When TiTa<sub>4</sub>Nb<sub>4</sub> [No. 139] is calculated with r2SCAN, the electrons per atom (filled shells, Ti 3d) is 2.8, the band centre from the Fermi level (filled shells, Ti 3d) is -1.21 eV, the electrons per atom (filled shells, Ta 5d) is 4.0, the band centre from the Fermi level (filled shells, Ta 5d) is -1.68 eV, the electrons per atom (filled shells, Nb 4d) is 4.3 and the band centre from the Fermi level (filled shells, Nb 4d) is -1.67 eV. When CsSrPrBr<sub>6</sub> [No. 163] is calculated with r2SCAN+rVV10 shifted to the HSE06 gap (remark: 4f levels left out), the onset of direct absorption at 1 per μm is 5.66 eV, the calculated onset above band gap is 0.02 eV, the onset of direct absorption at 10 per μm is 5.71 eV, the direct absorption at 589 nm is 0.00 per μm and the efficiency of an ideal solar cell 0.5 μm thick by direct absorption is 0.0 %. We ran r2SCAN on Co<sub>8</sub>Pd [No. 139] and found that its resistivity times mean free path along worst axis is 8.31 ×10⁻¹⁶ Ω m² and its spin polarisation of current is 55 %. We ran r2SCAN on Ba<sub>2</sub>NiPdN [No. 123] and found that its mean Bader basin volume (Ba) is 25.5 Å³, its mean Bader basin volume (Ni) is 18.2 Å³, its mean Bader basin volume (Pd) is 31.8 Å³ and its mean Bader basin volume (N) is 13.9 Å³.